ordered In0.5Ga1.5O3 (space group P-1, no. 2), substitutional Zn impurity at the Ga site (ZnGa) by r2SCAN, against HSE06's band edges -> defect's deepest level, from the nearer band edge 1.51 eV, dopant acceptor level above the valence-band top 1.51 eV
GeS2 (germanium(IV) sulfide) (space group I-42d, no. 122), substitutional Ga impurity at the Ge site (GaGe) by r2SCAN, against HSE06's band edges -> defect's deepest level, from the nearer band edge 0.85 eV, defect's acceptor level, above the valence-band top 0.85 eV
ordered Na1.5Li1.5Sb (space group P-4m2, no. 115), H interstitial (H_i) by r2SCAN+rVV10, against HSE06's band edges -> defect's deepest level, from the nearer band edge 0.61 eV, defect's donor level, below the conduction-band bottom 0.61 eV, defect's acceptor level, above the valence-band top 0.63 eV, formation energy of interstitial H⁺ at the valence-band top 1.10 eV
Ag2Au3Sc5O10 (space group Cmcm, no. 63), substitutional N impurity at the O site (NO) by r2SCAN, against HSE06's band edges -> defect's deepest level, from the nearer band edge 0.72 eV, dopant acceptor level above the valence-band top 0.72 eV
delafossite silver aluminum oxide (space group R-3m, no. 166), substitutional Be impurity at the Al site (BeAl) by a hydrogen-like model (on r2SCAN's band mass) (remark: a hydrogen-like estimate) -> defect's deepest level, from the nearer band edge 0.15 eV, defect's acceptor level, above the valence-band top 0.15 eV
NaGeB3 (space group Cmcm, no. 63), H interstitial (H_i) by r2SCAN+rVV10, against HSE06's band edges -> defect's deepest level, from the nearer band edge 0.55 eV, defect's donor level, below the conduction-band bottom 0.57 eV, formation energy of interstitial H⁺ at the valence-band top 1.63 eV
As4S3 (tetraarsenic trisulfide) (space group Pnma, no. 62), substitutional P impurity at the S site (PS) by r2SCAN+rVV10, against HSE06's band edges (remark: relaxed again to a volume 9% larger than its try's) -> defect's deepest level, from the nearer band edge 1.35 eV, defect's donor level, below the conduction-band bottom 2.30 eV, dopant acceptor level above the valence-band top 1.36 eV
BiAs3O6 (space group Pc, no. 7), substitutional Ge impurity at the As site (GeAs) by r2SCAN+rVV10, against HSE06's band edges (remark: relaxed again to a b axis 8% shorter than its try's) -> defect's deepest level, from the nearer band edge 1.96 eV, defect's donor level, below the conduction-band bottom 2.37 eV, defect's acceptor level, above the valence-band top 1.96 eV